Calculated properties

Crystal & Symmetry & Theory & Result & observed \\
\hline
galena (PbS) & Fm-3m & RPBE & bulk modulus 47 GPa & bulk modulus = 62 GPa (cubic, 293 K, polycrystal average from single-crystal data) \\
hafnium nickel stannide half-Heusler & - & OFR2 & elastic constant C33 263 GPa; elastic constant C44 80.1 GPa; elastic constant C66 80.1 GPa & - \\